Calculated properties

Compound & Space group & System & Method & ΔE vs. competing-phase mixture (PBEsol) [meV atom⁻¹] \\
\hline
LaCo₃Ni₂ & P6/mmm & compare: mixture & PBEsol against the same mixture relaxed again & 79 \\
Ca₆Zn₂As₂Se₅ & R3̄m & compare: mixture & PBEsol against the same mixture relaxed again & 1 \\
Mn2InN & P63/mmc & compare: mixture & PBEsol against the same mixture relaxed again & 46 \\
Ca₅YGe₃ & Imm2 & compare: mixture & PBEsol against the same mixture relaxed again & 72 \\
Zr₃Pt₃Sb₄ & I4̄3d & compare: mixture & PBEsol against the same mixture & 13 \\
Li₉Co₈Al₁₉ & P3̄1m & compare: mixture & PBEsol against the same mixture relaxed again & 27 \\
Ho14Si4As13 & P-3m1 & compare: mixture & PBEsol against the same mixture relaxed again & 31 \\
K₂HgSnS₄ & I4̄2m & compare: mixture & PBEsol against the same mixture relaxed again & -3 \\
Cs3LaF6 & Ia-3 & compare: mixture & PBEsol against the same mixture relaxed again & 18 \\
Hf₂AlN MAX phase & P6₃/mmc & compare: mixture & PBEsol against the same mixture relaxed again & 4 \\
Ni2IrPt2 & R-3m & compare: mixture & PBEsol against the same mixture relaxed again & 55 \\
YIrAl₂ & Cmcm & compare: mixture & PBEsol against the same mixture relaxed again & 51 \\
FeCoAs & P-62m & compare: mixture & PBEsol against the same mixture relaxed again & -6 \\